Formula & Functional & Energy above the quartz form [kJ/mol per T] \\
\hline
AlPO₄ cancrinite framework at a temperature of 360 K and a pressure of 3 bar & PBE-D3(BJ) & 10.4 \\
SiO₂ in the Theta-1 (TON) structure at 310 K under 1 bar & PBE-D3(BJ) & 7.45 \\
STF-type SiGeO4 at 395 K and 8 bar & PBE-D3(BJ) & 17.8 \\
ATS-structured GeO₂ at a temperature of 305 K and a pressure of 8 bar & PBE-D3(BJ) & 13.8 \\
AlAsO₄ of zeolite framework type ATO at a temperature of 300 K and a pressure of 2.5 bar & PBE-D3(BJ) & 10.9 \\
ATS-structured BPO₄ at a temperature of 380 K and a pressure of 8 bar & PBE-D3(BJ) & 2.84 \\
GaPO₄ in the laumontite (LAU) framework at 1 bar and 270 K & PBE-D3(BJ) & 11.9 \\